crystal & case & method & on-site force constant along the stiffest axis (all other atoms fixed) [eV/Å²] & on-site IFC (intermediate axis, other atoms fixed) [eV/Å²] & on-site force constant along the softest direction (all other atoms fixed) [eV/Å²] \\
\hline
4H-silicon carbide & B$_\text{C}$–H$_\text{i}$ pair, 4H polytype, charge 0, Cs symmetry, atom: the defect's B, with 1 H and 4 Si as neighbours & r2SCAN & 38.8 & 26.1 & 15.4 \\